DFT results

At the optB88-vdW level, C10H10FeN4O10 (P-1) (at 3 GPa) shows a largest atomic spin magnetic moment of 3.576 μ_B.

At the HSE06 level, HgIrF6 (R-3) shows a largest atomic spin magnetic moment of 0.632 μ_B.

At the SCAN level, CdNi2Br6 (P-31m) shows a largest atomic spin magnetic moment of 1.554 μ_B.

At the HSE06+D3(BJ) level, O (P41212) (at 2 GPa) shows a largest atomic spin magnetic moment of 0.836 μ_B.